{"compound": "a single Mo adatom on W(110) with Ta in a quarter of its top layer", "method": "r2SCAN+rVV10", "remark": "the added element's arrangement is assumed", "distance to the nearest W atom (at the easiest hop's saddle) [Å]": 2.34, "height above the clean surface's outermost atom (at the easiest hop's saddle) [Å]": 1.83, "Bader charge (at the easiest hop's saddle) [e]": -0.11, "magnitude of its Hirshfeld spin moment (at the easiest hop's saddle) [μB]": 0.00}